Simulation summary

HfPtSi4 (Amm2, orthorhombic); PBE; density of states within about 0.2 eV of the Fermi level 0.473 states/eV per atom
La2RuAlO6 (I4/m, tetragonal), +1% biaxial strain in (001), no Poisson relaxation; LDA; density of states within about 0.2 eV of the Fermi level 0.469 states/eV per atom; spin polarisation near the Fermi level -70.53 %; largest spin moment on one atom 0.693 μB
SrCdDySbO6 (F-43m, cubic); r²SCAN; density of states within about 0.2 eV of the Fermi level 0.555 states/eV per atom; spin polarisation near the Fermi level -91.41 %; largest spin moment on one atom 5.006 μB
TiNbAlC (P-6m2), -1% biaxial strain in the (0001) plane; PBE; density of states within about 0.2 eV of the Fermi level 0.332 states/eV per atom
MnP4 (I4/mmm, tetragonal), starting from the Immm structure; r²SCAN (remark: not the ground state); density of states within about 0.2 eV of the Fermi level 0.422 states/eV per atom; spin polarisation near the Fermi level -5.30 %; largest spin moment on one atom 2.713 μB
δ-HfH2; PBEsol; density of states within about 0.2 eV of the Fermi level 0.405 states/eV per atom; mean Fermi velocity 2.845 10⁵ m/s
Pt2Ru2GeSi3 (Pm, monoclinic); r²SCAN (remark: doubtful); density of states within about 0.2 eV of the Fermi level 0.071 states/eV per atom
rock-salt ZrN (Fm-3m); PBE; density of states within about 0.2 eV of the Fermi level 0.341 states/eV per atom; mean Fermi velocity 10.00 10⁵ m/s; shear modulus (Hill average) 149.1 GPa; Young's modulus (Hill average) 373.2 GPa; elastic constant C11 533.8 GPa; elastic constant C12 108.7 GPa; vs experimental value: shear modulus = 159 GPa (NaCl type), Young's modulus = 510 GPa (fcc), C11 = 471 GPa (rock salt), C12 = 88 GPa (rock salt)
zinc-blende GaBi (F-43m, cubic); r²SCAN; density of states within about 0.2 eV of the Fermi level 0.076 states/eV per atom
Sn4Ge3C (P-43m); LDA (remark: doubtful); density of states within about 0.2 eV of the Fermi level 0.123 states/eV per atom
LuY (P-6m2, hexagonal); SCAN; density of states within about 0.2 eV of the Fermi level 1.683 states/eV per atom; mean Fermi velocity 3.007 10⁵ m/s
ZrNbSiGe (Pmm2, orthorhombic); r²SCAN; density of states within about 0.2 eV of the Fermi level 0.458 states/eV per atom
TiTa3NbC5 (Imm2, orthorhombic), uniaxial strain ε = +1.5% along [001]; WC; density of states within about 0.2 eV of the Fermi level 0.315 states/eV per atom
B2 CoFe (Pm-3m, cubic), uniaxial strain ε = +3% along [111]; PBE; density of states within about 0.2 eV of the Fermi level 0.669 states/eV per atom; mean Fermi velocity 3.962 10⁵ m/s; spin polarisation near the Fermi level -54.91 %; largest spin moment on one atom 2.818 μB; energy relative to the unstrained cell 9.451 meV/atom; uniaxial stress, positive in tension 8.728 GPa; vs experimental value: unstrained CoFe (Pm-3m): ordered moment = 2.9 μB (for Fe)
body-centered cubic Mo; RPBE; density of states within about 0.2 eV of the Fermi level 0.638 states/eV per atom; mean Fermi velocity 7.710 10⁵ m/s; shear modulus (Hill average) 119.3 GPa; Young's modulus (Hill average) 310.0 GPa; elastic constant C11 455.4 GPa; elastic constant C12 157.9 GPa; vs experimental value: shear modulus = 116 GPa (bcc), Young's modulus = 329 GPa (bcc), C11 = 460 GPa (single crystal, 293 K, ultrasonic), C12 = 172 GPa (single crystal, 293 K)
rock-salt LuS (Fm-3m, cubic); LDA; density of states within about 0.2 eV of the Fermi level 0.402 states/eV per atom; mean Fermi velocity 9.820 10⁵ m/s
SrBaRu2O6 (P4/mmm, tetragonal), -0.5% (001) biaxial strain; PBEsol; density of states within about 0.2 eV of the Fermi level 0.523 states/eV per atom; spin polarisation near the Fermi level 5.86 %; largest spin moment on one atom 1.132 μB; mean in-plane stress, positive in tension -1.992 GPa
Ni3Cu (Pmmm, orthorhombic); r²SCAN; density of states within about 0.2 eV of the Fermi level 1.067 states/eV per atom; mean Fermi velocity 2.485 10⁵ m/s; spin polarisation near the Fermi level -69.95 %; largest spin moment on one atom 0.702 μB
AsRuO3 (R3m); PBEsol; density of states within about 0.2 eV of the Fermi level 0.611 states/eV per atom
HfTaS2Te2, sheet; PBEsol+SOC; density of states within about 0.2 eV of the Fermi level 0.531 states/eV per atom
CuInS2 (C2/m, monoclinic); LDA (VWN); density of states within about 0.2 eV of the Fermi level 0.315 states/eV per atom; mean Fermi velocity 4.086 10⁵ m/s
BiVTe4 (P2/m, monoclinic), -3.6% (001) biaxial strain; PBEsol; density of states within about 0.2 eV of the Fermi level 0.552 states/eV per atom; spin polarisation near the Fermi level 26.16 %; largest spin moment on one atom 0.978 μB; energy relative to the unstrained cell 16.48 meV/atom; mean in-plane stress, positive in tension -2.613 GPa
Hg2AsCl (R3m, rhombohedral); LDA; density of states within about 0.2 eV of the Fermi level 0.174 states/eV per atom; shear modulus (Hill average) 5.09 GPa; Young's modulus (Hill average) 14.64 GPa; elastic constant C11 65.51 GPa; elastic constant C12 55.26 GPa; elastic constant C13 20.54 GPa
FeCo2 (C2/m, monoclinic), -1.5% (001) biaxial strain; PBEsol; density of states within about 0.2 eV of the Fermi level 1.020 states/eV per atom; spin polarisation near the Fermi level -48.12 %; largest spin moment on one atom 2.405 μB; energy relative to the unstrained cell 5.022 meV/atom; mean in-plane stress, positive in tension -4.885 GPa